At the rev-vdW-DF2 level, IrI adsorbed on Si-terminated IrSi(011) (axes b < a < c) shows a nearest surface Si distance from adsorbate Ir of 2.24 Å, a shortest Ir(adsorbate)–Ir(surface) bond length of 2.63 Å, a nearest surface Ir distance from adsorbate I of 3.20 Å and a d(Ir–I) in the adsorbate of 2.59 Å.

At the rev-vdW-DF2 level, the Ir adatom on Si-precovered Ir(111) (16.5 Si/nm²) (A = 1.03 nm²) (remark: the surface itself rearranges; the layer has a lower arrangement that the search missed; the layer is metastable) shows a nearest surface Si distance from adsorbate Ir of 2.31 Å.